When a surface Ru atom (bonded to H, 6 Al and 4 Ru, and to C of the adsorbate; 0.1 Å above the adsorbate-free surface's top heavy atom) beside reacted SiMe3F (split into C2H6FSi (on Ru) and CH3 (on Ru)) on clean RuAl(110) slab (coverage = 1.00/nm2) is calculated with r2SCAN ΔSCF on r2SCAN+rVV10 geometries (remark: its lab check passed, but had no case like this; other products may be lower), the Ru 3d5/2 CLS relative to the substrate component is 0.18 eV, the initial-state Ru 3d5/2 chemical shift referenced to the substrate signal is 0.25 eV and the screening component of the substrate-referenced ruthenium 3d5/2 binding-energy shift is -0.07 eV.